First-principles data

| crystal | system | method | remark | EA_vert [eV] | adiabatic electron affinity E_ea [eV] |
|---|---|---|---|---|---|
| gaseous Ni(EtCp)H | name: (ethylcyclopentadienyl)hydridonickel | ωB97M-V//ωB97X-D3(BJ) | not checked against measurements; the double hybrid and the other functionals disagree | 1.02 | 1.25 |